Relaxed structures from a DFT study of Mg on Ga's site near the interface of amorphous Al2O3 on amorphous InGaZnO4

They can include metastable forms and reference structures, such as a clean host or a free molecule. Learned potentials proposed many of the starting structures, and made any amorphous part.

A periodic cell (Al52Ga19In20MgO158Zn20, charge -1), relaxed in r2SCAN:
270
Lattice="11 0 0 0 11 0 0 0 25.6374" pbc="T T T"
Al 4.833 2.54 0.2
Mg 7.949 3.641 0.213
O 0.231 9.982 0.178
O 7.654 9.536 0.254
In 2.415 4.16 0.431
Zn 3.424 0.26 0.55
O 5.633 7.493 0.627
Zn 7.077 0.309 0.721
Ga 5.726 5.658 1.035
In 3.525 7.64 1.09
O 1.371 7.795 1.095
In 9.445 9.111 1.14
O 9.272 4.851 1.248
O 3.868 5.488 1.22
In 10.945 6.226 1.155
O 6.083 3.181 1.266
O 3.414 2.303 1.407
Zn 10.645 3.299 1.545
O 3.331 9.768 1.669
O 0.757 0.861 1.75
Zn 1.399 9.855 1.865
O 1.056 4.539 2.109
O 9.383 2.101 2.18
O 5.984 0.268 2.421
O 9.662 7.444 2.553
Ga 6.077 2.077 2.699
O 8.91 10.472 2.659
O 6.474 5.664 2.814
Ga 10.352 0.628 2.941
Zn 8.519 5.679 2.905
O 4.384 7.715 3.115
Ga 2.99 2.044 3.253
O 0.409 9.709 3.521
In 4.385 9.898 3.513
O 1.146 6.725 3.703
O 4.718 2.684 3.84
Zn 9.021 2.831 3.906
Zn 5.104 4.689 3.935
Ga 1.478 4.883 3.917
O 2.999 0.401 4.03
O 7.286 2.07 4.048
Ga 10.807 7.989 3.967
O 1.794 3.011 4.227
O 9.384 4.614 4.335
Zn 2.941 7.178 4.295
In 7.535 10.853 4.293
In 6.101 7.339 4.364
O 3.322 5.217 4.53
O 6.095 9.396 4.552
O 10.308 1.369 4.699
Zn 1.635 10.263 4.925
O 3.028 8.905 5.148
O 7.945 6.942 5.172
Ga 5.804 2.4 5.542
O 6.219 4.234 5.537
Zn 0.291 2.852 5.635
O 0.942 4.838 5.827
O 10.72 8.055 5.781
O 8.811 10.079 5.762
In 8.307 5.036 6.032
O 6.648 0.87 6.061
O 5.084 6.811 6.167
In 2.896 4.023 6.311
O 4.194 2.299 6.561
In 9.915 0.509 6.731
Zn 0.36 6.452 6.688
In 8.784 8.219 6.742
O 0.984 10.709 6.734
In 3.937 8.306 6.951
Zn 2.799 0.874 7.084
O 9.789 2.636 7.1
O 1.579 2.51 7.154
Zn 5.672 5.39 7.408
O 9.514 6.222 7.449
O 4.241 10.381 7.364
O 1.848 7.589 7.585
O 7.443 4.43 7.84
Ga 0.893 9.192 7.811
In 6.459 10.796 7.782
O 7.082 8.781 7.9
O 4.019 4.478 8.026
O 8.498 0.406 8.379
In 8.103 2.549 8.539
Ga 4.408 2.688 8.533
O 10.197 8.905 8.496
O 6.079 1.882 8.665
In 0.277 3.057 8.753
O 3.335 1.157 9.106
Zn 8.583 5.503 9.065
O 4.233 8.294 9.087
Ga 3.9 10.187 9.247
O 5.945 6.071 9.315
O 1.982 9.709 9.315
O 10.963 1.08 9.414
Zn 2.277 7.558 9.571
O 9.484 3.82 9.674
In 6.322 8.109 9.705
O 5.67 10.408 9.942
Zn 1.648 0.486 10.025
O 1.687 3.888 10.013
Ga 10.016 7.915 10.074
O 8.351 7.058 10.245
In 9.391 0.164 10.377
O 4.529 3.376 10.394
Ga 4.697 5.242 10.352
O 0.505 6.923 10.396
Zn 6.023 1.375 10.581
O 7.963 1.682 10.672
O 3.199 6.353 10.77
Ga 2.86 2.972 11.185
O 9.763 9.345 11.28
O 2.15 1.353 11.645
In 1.206 5.312 11.605
In 9.182 2.996 11.706
O 3.4 9.313 11.809
O 5.42 5.883 12.04
Zn 7.511 6.318 11.976
Ga 4.217 7.465 11.974
O 5.911 8.42 11.976
O 5.171 1.208 12.275
O 10.995 3.623 12.29
Zn 5.052 10.295 12.273
O 8.109 4.594 12.442
O 10.083 0.977 12.513
O 2.81 4.172 12.561
Ga 0.892 1.214 12.956
Ga 9.802 8.91 13.083
O 8.302 7.751 13.236
Ga 2.292 9.095 13.296
Zn 4.339 4.843 13.432
O 0.541 8.256 13.406
O 3.24 7.322 13.499
O 0.538 5.598 13.622
Ga 5.929 1.991 13.708
O 7.792 2.162 13.762
Ga 6.682 8.423 13.792
O 1.506 10.722 13.867
O 5.867 3.798 14.026
Al 0.059 3.971 14.089
Al 7.727 4.05 14.073
O 6.253 10.18 14.055
O 0.827 2.371 14.344
Al 0.629 6.965 14.635
O 9.505 9.951 14.563
In 9.31 1.066 14.761
O 9.41 3.784 14.844
O 7.438 5.57 15.039
O 3.091 9.209 15.09
O 5.711 7.583 15.222
O 4.107 5.666 15.336
Al 3.62 7.481 15.317
O 5.313 1.425 15.398
O 10.188 7.23 15.6
Al 1.917 10.414 15.62
O 1.956 6.745 15.723
Al 6.176 10.899 15.67
O 3.045 3.364 15.798
Al 5.803 5.669 15.831
O 0.661 4.237 15.997
Al 8.626 6.478 16.04
Al 9.81 8.974 16.043
Al 1.375 2.484 16.072
Al 2.434 5.022 16.072
O 7.824 0.284 16.205
O 2.216 0.966 16.298
O 8.16 8.24 16.323
Al 4.565 2.731 16.42
O 0.45 9.645 16.362
O 10.493 1.859 16.496
Al 9.765 3.555 16.671
O 5.709 4.081 16.787
O 5.505 9.717 16.779
Al 6.494 8.194 16.927
O 8.036 2.792 17.224
O 8.902 5.13 17.181
O 3.936 7.623 17.291
O 6.632 6.365 17.365
Al 7.251 4.308 17.633
O 2.706 10.127 17.688
Al 7.861 1.131 17.761
O 2.491 5.186 17.846
Al 4.166 9.275 17.84
O 4.236 1.909 17.932
O 1.51 2.579 18.035
Al 2.589 1.016 18.142
Al 0.972 9.553 18.083
Al 2.728 6.839 18.367
O 10.279 3.505 18.493
O 1.351 7.902 18.541
O 6.44 0.514 18.611
Al 10.844 1.781 18.609
O 10.174 9.075 18.55
O 9.286 0.8 18.738
Al 1.15 4.282 18.679
O 6.742 8.477 18.692
O 0.841 0.212 18.777
O 0.099 5.711 18.925
Al 7.186 6.77 19.147
Al 9.432 5.022 19.25
O 7.457 4.715 19.342
O 8.923 6.812 19.313
Al 10.674 7.413 19.273
Al 5.056 1.458 19.468
O 4.533 9.289 19.608
Al 9.447 10.286 19.636
Al 6.351 9.928 19.784
O 3.291 0.811 19.892
O 3.445 6.702 19.988
O 5.922 6.357 20.328
O 0.429 1.94 20.408
O 5.932 2.786 20.41
O 1.891 4.231 20.36
O 7.965 10.154 20.481
Al 0.955 0.21 20.659
O 1.964 9.708 20.748
O 5.55 0.289 20.845
Al 6.104 4.604 20.8
Al 4.839 7.733 20.774
O 9.703 4.714 20.995
O 0.055 7.461 21.002
Al 3.683 10.343 20.97
O 10.413 10.408 21.049
Al 2.939 5.452 21.129
O 6.214 8.742 21.428
Al 1.263 3 21.489
Al 6.582 1.605 21.725
O 4.379 4.546 21.708
Al 1.599 8.18 21.751
Al 0.018 5.788 21.866
O 3.594 8.411 21.945
Al 7.579 9.616 22.131
O 8.181 2.336 22.173
O 1.815 6.328 22.164
O 7.086 4.866 22.346
O 1.014 0.469 22.445
Al 8.737 4.126 22.375
O 2.663 2.477 22.49
O 0.465 4.028 22.646
Al 10.598 10.285 22.84
O 3.806 10.911 22.751
Al 4.176 3.264 22.929
O 7.077 0.143 22.961
O 5.418 2.037 23.006
O 9.074 9.119 22.96
Al 2.443 0.874 23.242
O 9.802 6 23.159
O 0.736 8.88 23.253
O 4.994 6.694 23.472
Al 4.16 8.202 23.605
Al 5.368 0.194 23.663
Al 6.497 5.91 23.704
Al 8.653 1.658 23.821
Al 9.264 7.532 23.776
O 10.066 0.586 24.087
O 9.203 3.539 24.067
O 7.535 7.324 24.131
O 5.406 9.392 24.186
Al 10.92 4.031 24.299
O 3.951 3.528 24.683
O 2.841 8.277 24.757
O 2.091 0.689 24.913
Al 1.024 8.49 25.005
O 0.887 5.262 25.131
Al 6.555 8.437 25.133
O 6.622 4.984 25.203
O 5.08 0.853 25.335
O 7.76 1.733 25.309
O 10.214 7.71 25.273
O 0.418 2.705 25.421
Al 0.41 0.849 25.517

A periodic cell (Al52Ga19In20MgO158Zn20, charge +1), relaxed in HSE06:
270
Lattice="11 0 0 0 11 0 0 0 25.6374" pbc="T T T"
Mg 8.128 3.67 0.121
O 7.586 9.439 0.196
O 0.26 9.877 0.224
In 2.638 3.994 0.449
Zn 6.818 0.15 0.595
O 5.725 7.226 0.626
Zn 3.489 0.566 0.659
Ga 5.708 5.341 1.026
In 3.636 7.57 1.024
In 9.408 9.032 1.023
O 5.866 3.189 1.137
O 1.446 7.715 1.095
O 3.865 5.433 1.254
In 0.109 6.128 1.262
O 9.172 4.925 1.442
O 2.949 2.224 1.644
Zn 0.249 2.864 1.597
O 3.344 9.815 1.563
O 0.131 0.972 1.652
O 9.311 3.484 1.701
Zn 1.476 9.619 1.794
O 1.06 4.465 2.224
O 5.772 0.243 2.303
Ga 5.921 2.064 2.532
O 9.697 7.426 2.499
O 8.844 10.401 2.536
O 6.434 5.576 2.826
Ga 10.364 0.215 3.124
O 4.34 7.724 3.054
Zn 8.449 5.875 3.193
In 4.308 9.897 3.436
O 7.46 1.888 3.489
Ga 2.923 2.045 3.464
O 0.462 9.694 3.478
O 1.118 6.704 3.648
Zn 8.992 2.893 3.698
O 4.721 2.625 3.86
Ga 10.792 7.948 3.935
Zn 5.093 4.656 3.968
Ga 1.462 4.872 4
O 2.929 0.349 4.095
In 7.421 10.857 4.12
Zn 2.933 7.123 4.237
In 6.009 7.339 4.322
O 1.733 3.017 4.44
O 9.408 4.572 4.406
O 10.214 1.439 4.483
O 6.033 9.39 4.456
O 3.31 5.189 4.567
O 7.902 6.871 5.009
Zn 1.659 10.19 5.035
O 2.998 8.821 5.12
O 6.281 4.133 5.478
O 8.781 10.094 5.541
Ga 5.635 2.411 5.593
Zn 0.168 3.034 5.736
O 10.624 8.086 5.713
O 6.606 0.925 5.863
O 0.937 4.973 5.897
In 8.276 4.981 6.061
O 5.083 6.842 6.162
In 2.816 4.08 6.419
In 9.798 0.584 6.508
O 4.089 2.329 6.605
In 8.686 8.247 6.602
O 0.862 10.764 6.725
Zn 0.3 6.571 6.759
In 3.887 8.327 6.936
O 9.677 2.66 6.984
Zn 2.684 0.967 7.168
O 1.473 2.602 7.248
O 4.18 10.428 7.286
O 9.409 6.322 7.404
Zn 5.649 5.486 7.492
O 1.743 7.731 7.619
In 6.394 10.841 7.623
O 7.066 8.829 7.8
O 7.397 4.478 7.861
Ga 0.842 9.346 7.944
O 4.033 4.505 8.021
O 8.448 0.452 8.149
In 8.09 2.581 8.533
O 6.084 1.899 8.625
Ga 4.42 2.738 8.609
O 10.146 9.075 8.639
In 0.262 3.058 8.896
O 4.209 8.355 9.022
O 3.341 1.189 9.127
Zn 8.569 5.539 9.074
Ga 3.913 10.251 9.179
O 5.922 6.159 9.358
O 2 9.801 9.358
O 10.987 1.09 9.508
O 9.447 3.81 9.642
Zn 2.279 7.616 9.592
In 6.308 8.192 9.674
O 5.729 10.404 9.76
In 9.376 10.953 9.999
O 1.702 3.934 10.052
Zn 1.677 0.521 10.177
O 8.344 7.097 10.244
Ga 10.007 7.934 10.16
O 4.53 3.455 10.408
Ga 4.718 5.314 10.447
O 0.504 6.946 10.396
Zn 6.151 1.228 10.558
O 8.094 1.527 10.584
O 3.232 6.454 10.789
Ga 2.879 3.044 11.237
O 9.764 9.402 11.315
In 1.201 5.358 11.637
O 2.173 1.439 11.739
In 9.171 2.845 11.791
O 3.372 9.38 11.881
Zn 7.548 6.299 12.001
Ga 4.225 7.546 12.015
O 5.888 8.514 11.956
O 5.446 5.96 12.091
O 5.255 1.228 12.236
O 10.933 3.714 12.256
O 8.099 4.534 12.403
O 2.848 4.291 12.544
Zn 4.965 10.351 12.461
O 10.125 1.093 12.796
Ga 0.945 1.272 13.092
Ga 9.79 8.956 13.12
O 8.289 7.782 13.214
O 0.529 8.279 13.44
Ga 2.272 9.114 13.362
Zn 4.35 4.92 13.485
O 3.253 7.362 13.535
Ga 5.933 2.043 13.702
O 0.587 5.621 13.666
O 7.788 2.191 13.765
Ga 6.678 8.448 13.782
O 1.522 10.753 13.942
O 5.872 3.84 14.036
Al 0.044 4.006 14.047
Al 7.742 4.072 14.07
O 6.224 10.194 14.086
O 1.009 2.56 14.345
O 9.476 9.944 14.613
Al 0.633 6.988 14.678
In 9.29 1.067 14.806
O 9.435 3.825 14.843
O 7.46 5.589 15.047
O 3.102 9.234 15.13
O 5.735 7.612 15.23
Al 3.635 7.51 15.349
O 5.305 1.456 15.38
O 4.123 5.705 15.374
O 10.185 7.237 15.626
Al 1.936 10.436 15.687
Al 6.163 10.935 15.688
Al 5.826 5.688 15.844
O 1.966 6.776 15.764
O 3.065 3.411 15.855
Al 1.397 2.532 16.099
O 0.659 4.271 16.147
Al 2.443 5.054 16.11
Al 8.623 6.493 16.079
Al 9.816 8.973 16.074
O 7.803 0.315 16.225
O 2.229 1.005 16.323
O 10.518 1.876 16.449
Al 4.584 2.761 16.43
O 8.175 8.251 16.374
O 0.452 9.657 16.389
Al 9.822 3.579 16.668
O 5.741 4.098 16.79
O 5.516 9.751 16.806
Al 6.498 8.218 16.938
O 8.069 2.798 17.234
O 8.916 5.136 17.205
O 3.951 7.663 17.302
O 6.654 6.389 17.368
Al 7.281 4.305 17.625
O 2.702 10.157 17.696
Al 7.88 1.149 17.779
Al 4.169 9.311 17.844
O 4.272 1.922 17.935
O 2.518 5.215 17.876
O 1.518 2.571 18.079
Al 0.963 9.571 18.101
Al 2.611 1.047 18.153
Al 2.724 6.878 18.345
O 10.298 3.501 18.507
Al 1.133 4.306 18.619
O 1.359 7.937 18.583
O 10.169 9.076 18.565
O 6.467 0.53 18.654
O 9.307 0.805 18.749
Al 10.868 1.787 18.655
O 6.721 8.486 18.719
O 0.842 0.201 18.838
O 0.095 5.736 18.898
Al 7.192 6.776 19.145
Al 9.444 5.03 19.228
O 7.453 4.715 19.336
O 8.924 6.813 19.346
Al 10.674 7.421 19.284
Al 5.082 1.484 19.471
O 4.534 9.336 19.622
Al 9.457 10.292 19.642
Al 6.36 9.958 19.786
O 3.322 0.849 19.887
O 3.461 6.736 19.951
O 1.871 4.247 20.331
O 5.94 6.371 20.343
O 5.939 2.786 20.447
O 0.429 1.91 20.464
O 7.973 10.161 20.497
Al 0.936 0.193 20.721
Al 4.843 7.754 20.725
Al 6.134 4.605 20.764
O 2.007 9.741 20.831
O 5.55 0.33 20.887
Al 3.707 10.412 20.946
O 9.763 4.676 20.962
O 0.08 7.447 21.011
Al 2.945 5.468 21.052
O 10.406 10.361 21.078
Al 1.304 3.004 21.457
O 6.192 8.765 21.451
O 4.364 4.557 21.643
Al 1.631 8.155 21.747
Al 6.571 1.632 21.771
Al 0.064 5.751 21.824
O 3.602 8.313 21.96
O 1.84 6.301 22.146
Al 7.584 9.596 22.118
O 8.219 2.289 22.184
O 7.162 4.825 22.282
Al 8.821 4.114 22.352
O 0.965 0.427 22.541
O 2.681 2.412 22.472
O 0.52 4.008 22.639
O 3.826 10.916 22.751
Al 4.131 3.316 22.876
Al 10.576 10.201 22.85
O 7.002 0.09 22.999
O 9.043 9.04 22.981
O 5.588 2.329 23.117
O 9.835 5.913 23.128
Al 2.43 0.832 23.3
O 0.722 8.813 23.27
O 5.033 6.529 23.532
Al 4.139 7.981 23.581
Al 6.544 5.773 23.652
Al 5.334 10.863 23.679
Al 8.639 1.647 23.806
Al 9.305 7.435 23.753
O 9.941 0.469 24.149
O 9.277 3.487 24.079
O 7.6 7.132 24.175
O 5.37 9.163 24.219
Al 0.036 3.926 24.294
O 4.041 3.434 24.648
O 2.837 8.079 24.733
O 2.085 0.535 24.964
Al 5.676 2.596 25.003
Al 1.046 8.376 24.99
O 6.589 4.675 25.056
Al 6.562 8.216 25.124
O 5.138 0.794 25.203
O 7.496 1.856 25.178
O 0.475 2.535 25.285
O 0.958 5.078 25.268
O 10.257 7.589 25.272
Al 0.348 0.715 25.428

A periodic cell (Al52Ga19In20MgO158Zn20, net moment 1 μB), relaxed in HSE06:
270
Lattice="11 0 0 0 11 0 0 0 25.6374" pbc="T T T"
Mg 8.187 3.734 0.233
O 7.576 9.456 0.224
O 0.259 9.902 0.227
In 2.6 3.98 0.466
Zn 6.878 0.218 0.598
O 5.697 7.211 0.616
Zn 3.52 0.574 0.659
Ga 5.693 5.324 1.033
In 3.595 7.543 1.037
O 1.409 7.718 1.107
In 9.406 9.079 1.052
O 5.886 3.22 1.159
In 0.013 6.134 1.213
O 9.095 5.188 1.284
O 3.848 5.418 1.264
O 3.032 2.23 1.637
Zn 0.119 2.897 1.615
O 3.346 9.825 1.565
O 0.336 0.961 1.702
O 9.208 3.003 1.738
Zn 1.472 9.646 1.806
O 1.026 4.483 2.202
O 5.825 0.282 2.314
O 9.674 7.548 2.534
O 8.834 10.574 2.491
Ga 5.872 2.103 2.555
O 6.397 5.58 2.842
Ga 10.4 0.277 3.111
Zn 8.468 5.812 3.064
O 4.31 7.722 3.053
Ga 2.888 2.04 3.443
In 4.306 9.895 3.433
O 0.451 9.726 3.497
Zn 8.921 2.867 3.643
O 1.086 6.718 3.696
O 7.245 2.021 3.771
O 4.656 2.661 3.87
Zn 5.042 4.673 3.974
Ga 1.414 4.879 3.986
Ga 10.775 7.984 3.958
O 2.939 0.355 4.111
In 7.405 10.899 4.125
Zn 2.907 7.13 4.246
In 6.021 7.331 4.278
O 1.694 3.015 4.404
O 9.374 4.551 4.38
O 6.048 9.384 4.403
O 10.175 1.448 4.509
O 3.263 5.196 4.574
O 7.908 6.885 4.992
Zn 1.658 10.196 5.038
O 2.998 8.83 5.127
Ga 5.697 2.403 5.527
O 6.206 4.19 5.529
O 8.77 10.082 5.513
Zn 0.146 3.005 5.702
O 10.632 8.11 5.748
O 6.581 0.88 5.925
O 0.906 4.938 5.903
In 8.25 5.01 6.015
O 5.092 6.848 6.134
In 2.813 4.046 6.389
In 9.797 0.548 6.506
O 4.14 2.325 6.596
In 8.663 8.237 6.572
Zn 0.288 6.552 6.738
O 0.851 10.744 6.73
In 3.889 8.305 6.932
O 9.737 2.611 7.047
Zn 2.736 0.952 7.137
O 1.5 2.557 7.212
O 4.167 10.404 7.299
Zn 5.642 5.421 7.415
O 9.396 6.323 7.394
O 1.744 7.706 7.618
In 6.384 10.826 7.664
O 7.425 4.442 7.83
O 7.069 8.82 7.807
Ga 0.838 9.319 7.93
O 4.01 4.498 8.017
O 8.451 0.426 8.155
In 8.1 2.56 8.53
Ga 4.427 2.723 8.579
O 6.093 1.89 8.658
O 10.15 9.071 8.659
In 0.256 3.026 8.839
Zn 8.567 5.518 9.048
O 4.21 8.333 9.025
O 3.348 1.173 9.125
Ga 3.901 10.226 9.189
O 5.923 6.126 9.302
O 1.993 9.777 9.358
O 10.984 1.092 9.552
O 9.451 3.797 9.65
Zn 2.266 7.596 9.582
In 6.306 8.153 9.654
O 5.717 10.383 9.782
O 1.676 3.908 10.034
In 9.382 10.928 9.994
Zn 1.684 0.512 10.162
O 8.335 7.071 10.239
Ga 9.998 7.914 10.157
O 4.521 3.443 10.389
Ga 4.708 5.301 10.391
O 0.493 6.927 10.399
Zn 6.152 1.228 10.564
O 8.101 1.502 10.594
O 3.227 6.436 10.775
Ga 2.871 3.031 11.21
O 9.752 9.378 11.319
In 1.189 5.331 11.622
O 2.183 1.424 11.734
In 9.194 2.839 11.76
O 3.379 9.366 11.873
O 5.446 5.939 12.05
Zn 7.544 6.276 11.988
Ga 4.225 7.525 11.997
O 5.891 8.492 11.96
O 5.258 1.215 12.243
O 10.945 3.693 12.272
O 8.11 4.516 12.401
Zn 4.983 10.333 12.438
O 2.842 4.273 12.53
O 10.132 1.085 12.804
Ga 0.953 1.265 13.084
Ga 9.79 8.939 13.119
O 8.293 7.759 13.219
O 0.538 8.276 13.441
Ga 2.282 9.109 13.358
Zn 4.353 4.906 13.455
O 3.267 7.353 13.529
Ga 5.934 2.034 13.705
O 0.584 5.615 13.656
O 7.786 2.178 13.781
Ga 6.681 8.434 13.775
O 1.535 10.747 13.942
O 5.873 3.835 14.03
Al 0.06 3.997 14.062
Al 7.751 4.055 14.066
O 6.236 10.181 14.085
O 1.02 2.542 14.349
O 9.481 9.934 14.608
Al 0.641 6.979 14.669
In 9.3 1.063 14.802
O 9.441 3.811 14.846
O 7.468 5.575 15.042
O 3.106 9.223 15.129
O 5.741 7.6 15.228
Al 3.643 7.5 15.343
O 5.312 1.446 15.385
O 4.129 5.693 15.364
O 10.194 7.231 15.62
Al 1.944 10.429 15.688
Al 6.176 10.925 15.686
Al 5.832 5.675 15.834
O 1.974 6.767 15.754
O 3.074 3.403 15.86
Al 1.406 2.525 16.101
O 0.667 4.267 16.119
Al 2.451 5.048 16.105
Al 8.63 6.485 16.07
Al 9.824 8.966 16.065
O 7.816 0.308 16.226
O 2.236 0.998 16.328
Al 4.592 2.752 16.434
O 8.184 8.242 16.372
O 0.455 9.655 16.393
O 10.527 1.873 16.458
Al 9.824 3.573 16.669
O 5.748 4.089 16.787
O 5.523 9.741 16.801
Al 6.505 8.209 16.935
O 8.075 2.796 17.238
O 8.924 5.133 17.2
O 3.956 7.655 17.301
O 6.659 6.38 17.363
Al 7.287 4.306 17.626
O 2.71 10.15 17.696
Al 7.888 1.145 17.78
Al 4.177 9.304 17.845
O 4.28 1.92 17.942
O 2.518 5.214 17.873
O 1.527 2.577 18.075
Al 0.97 9.573 18.107
Al 2.618 1.045 18.16
Al 2.73 6.875 18.349
O 10.307 3.506 18.505
O 6.474 0.525 18.647
Al 1.142 4.307 18.634
O 1.364 7.935 18.576
O 10.181 9.083 18.581
Al 10.876 1.79 18.651
O 6.728 8.482 18.713
O 0.854 0.207 18.836
O 9.316 0.807 18.753
O 0.102 5.738 18.899
Al 7.196 6.772 19.146
Al 9.449 5.033 19.232
O 7.463 4.719 19.335
O 8.93 6.816 19.339
Al 10.68 7.425 19.286
Al 5.096 1.484 19.479
O 4.539 9.332 19.622
Al 9.465 10.299 19.656
Al 6.364 9.953 19.788
O 3.325 0.851 19.891
O 3.461 6.738 19.958
O 1.876 4.254 20.337
O 5.938 6.367 20.336
O 5.959 2.785 20.45
O 0.439 1.922 20.457
O 7.977 10.163 20.499
Al 0.948 0.205 20.724
Al 4.847 7.751 20.739
Al 6.138 4.604 20.776
O 2.012 9.749 20.829
O 5.554 0.33 20.878
O 9.77 4.684 20.963
O 0.085 7.461 21.01
Al 3.72 10.414 20.953
Al 2.947 5.475 21.065
O 10.414 10.384 21.09
O 6.201 8.76 21.442
Al 1.303 3.013 21.468
O 4.365 4.557 21.64
Al 6.582 1.634 21.799
Al 0.062 5.769 21.83
Al 1.631 8.174 21.759
O 3.606 8.33 21.968
O 1.84 6.315 22.149
Al 7.577 9.608 22.125
O 8.231 2.31 22.214
O 7.167 4.847 22.284
Al 8.833 4.157 22.376
O 0.979 0.453 22.537
O 2.685 2.432 22.477
O 0.517 4.026 22.642
O 3.839 10.93 22.752
Al 4.133 3.335 22.898
Al 10.582 10.234 22.869
O 6.971 0.087 22.988
O 9.04 9.068 22.988
O 5.595 2.362 23.118
O 9.806 5.943 23.105
Al 2.445 0.849 23.299
O 0.732 8.844 23.272
O 5.019 6.525 23.498
Al 4.132 7.98 23.596
Al 6.534 5.778 23.665
Al 5.332 10.867 23.709
Al 8.694 1.731 23.849
Al 9.281 7.458 23.761
O 9.306 3.522 24.1
O 9.972 0.515 24.17
O 7.577 7.152 24.18
O 5.359 9.162 24.236
Al 0.062 3.939 24.309
O 4.039 3.45 24.663
O 2.823 8.074 24.741
O 2.116 0.539 24.959
Al 5.715 2.655 25.006
O 6.571 4.648 25.041
Al 1.029 8.389 25.001
O 5.164 0.824 25.21
O 7.507 1.896 25.174
O 0.973 5.116 25.243
Al 6.555 8.23 25.157
O 0.524 2.561 25.308
O 10.248 7.641 25.252
Al 0.402 0.738 25.465
